DFT results

Q: What does DD-r²SCANH with spin-orbit coupling give for hexagonal La2O3 in P-3m1?
A: The excess of the least direct gap over the band gap by DD-r2SCANH is 0.13 eV.

Q: What does DD-r²SCANH with spin-orbit coupling give for monoclinic Tl₄MoO₅ in C2?
A: The excess of the least direct gap over the band gap by DD-r2SCANH is 0.23 eV.

Q: What does DD-r²SCANH with spin-orbit coupling give for rhombohedral octalithium plumbate (Li₈PbO₆) in R3̄?
A: The excess of the least direct gap over the band gap by DD-r2SCANH is 0.10 eV.

Q: What does DD-r²SCANH with spin-orbit coupling give for tetragonal ZnGa₂TiN₄ in P4̄2m?
A: The excess of the least direct gap over the band gap by DD-r2SCANH is 0.21 eV.

Q: What does DD-r²SCANH with spin-orbit coupling give for Li2BaGeO4 in P3121?
A: The excess of the least direct gap over the band gap by DD-r2SCANH is 0.00 eV.

Q: What does DD-r²SCANH with spin-orbit coupling give for monoclinic KCu₃Se₂ in C2/m?
A: The excess of the least direct gap over the band gap by DD-r2SCANH is 0.02 eV.

Q: What does DD-r²SCANH with spin-orbit coupling give for cubic antimony trioxide (Sb₂O₃) in Fd3̄m?
A: The excess of the least direct gap over the band gap by DD-r2SCANH is 0.19 eV.

Task: estimate the DD-r²SCANH result for orthorhombic P₄S in Amm2.
Answer: excess of the least direct gap over the band gap by DD-r2SCANH 0.05 eV

Task: estimate the DD-r²SCANH with spin-orbit coupling result for orthorhombic ordered Sn₀.₅Ge₀.₅Cl₂ in Amm2.
Answer: excess of the least direct gap over the band gap by DD-r2SCANH 0.00 eV

Task: estimate the DD-r²SCANH with spin-orbit coupling result for monoclinic zirconium nitride fluoride (ZrNF) in P2₁/c.
Answer: excess of the least direct gap over the band gap by DD-r2SCANH 0.47 eV

Task: estimate the DD-r²SCANH with spin-orbit coupling result for KIBr2Cl2 in I4cm.
Answer: excess of the least direct gap over the band gap by DD-r2SCANH 0.02 eV

Task: estimate the DD-r²SCANH with spin-orbit coupling result for monoclinic Ba₂LaTaO₆ in C2/m.
Answer: excess of the least direct gap over the band gap by DD-r2SCANH 0.13 eV